DFT results

α-Al2O3 in R-3c, interstitial Al, charge +2, spin 1/2, about C3 symmetry, nucleus: O with 4 Al at 1.83 to 2.01 Å, 2.29 Å from the atom with the most spin, mean of 3 alike | DFT-HSE06 (remark: this charge is never the stable one) | ¹⁷O principal hyperfine coupling constant (smallest in magnitude): -161 MHz | ¹⁷O HFC principal value A_ii (second largest in magnitude): -162 MHz | largest-magnitude principal value of the ¹⁷O hyperfine tensor: -212 MHz | core-polarisation term of the isotropic ¹⁷O HFCC: 11.1 MHz
alpha-quartz silicon(IV) oxide, substitutional carbon on the oxygen site, charge +1, spin 1/2, about C1 symmetry, nucleus: O with 2 Si at 1.60 to 1.61 Å, 2.63 Å from the atom with the most spin | DFT-HSE06 (remark: this charge is never the stable one) | ¹⁷O principal hyperfine coupling constant (smallest in magnitude): -22.3 MHz | ¹⁷O HFC principal value A_ii (second largest in magnitude): -22.6 MHz | largest-magnitude principal value of the ¹⁷O hyperfine tensor: -30.7 MHz | core-polarisation term of the isotropic ¹⁷O HFCC: 1.54 MHz
monoclinic hafnium(IV) oxide, substitutional magnesium on the hafnium site complexed with an oxygen-site vacancy, charge -1, spin 1/2, on the O site with 3 Hf at a mean 2.08 Å, about C1 symmetry, nucleus: O with 3 Hf at 2.08 to 2.21 Å and 1 Mg at 2.33 Å, 4.43 Å from the atom with the most spin | DFT-HSE06 | ¹⁷O principal hyperfine coupling constant (smallest in magnitude): -9.94 MHz | ¹⁷O HFC principal value A_ii (second largest in magnitude): -10.2 MHz | largest-magnitude principal value of the ¹⁷O hyperfine tensor: -22.2 MHz | core-polarisation term of the isotropic ¹⁷O HFCC: 2.75 MHz
beta-gallium sesquioxide, nitrogen at an interstitial site, charge +1, spin 1, about Cs symmetry, nucleus: O with 3 Ga at 1.84 to 1.92 Å, 2.69 Å from the atom with the most spin, mean of 2 alike | DFT-HSE06 | ¹⁷O principal hyperfine coupling constant (smallest in magnitude): -6.95 MHz | ¹⁷O HFC principal value A_ii (second largest in magnitude): -7.53 MHz | largest-magnitude principal value of the ¹⁷O hyperfine tensor: -14.2 MHz | core-polarisation term of the isotropic ¹⁷O HFCC: 1.75 MHz